Within r2SCAN molecular dynamics, the recoil ejection of Al(NH2) from the surface of NH2/H-terminated AlN(10-10) surface, with one NH2 atop every topmost Al and one H atop every topmost N (single trajectory, recoil energy 17.25 eV, whole Al(NH2) group kicked along the outward surface normal, 3 Al–N bonds to the surface, group's Al atom 2.49 Å below the topmost atom, 0.93 nm² cell, 0 K) is found to have a Δz of Al(NH2) at 62.3 fs of 3.52 angstrom, a Δz of Al(NH2) at 78.66 fs of 4.03 angstrom and a Δz of Al(NH2) at 94.94 fs of 4.53 angstrom.